{"compound": "InGaZnO4 in a low-density amorphous state at 5.53 g/cm³", "system": "Zn atom (bonded to 2 O; to 3 O without the defect; 1.39 Å from the defect) at an O vacancy holding one H (charge -1; as H on metal; the missing O was bonded to 3 In and 1 Ga; nearest metals Zn at 1.4 Å, In at 1.8 Å, In at 2.3 Å, Ga at 3.0 Å and Ga at 3.5 Å)", "method": "r2SCAN", "remark": "not checked against measurements; a learned potential made the glass; metals trap two of the electrons, and in HSE06 such forms are almost never as stable as charge +1; includes a lasting rearrangement of the glass; without the cell's charged background, about 0.2 eV higher per unit of positive charge; with the core hole its sign may differ", "Zn 1s binding energy shift without final-state effects, relative to the Zn average in the defect-free film [eV]": 1.10, "Zn 1s binding energy shift without final-state effects, relative to the same atom in the absence of the defect [eV]": 0.45}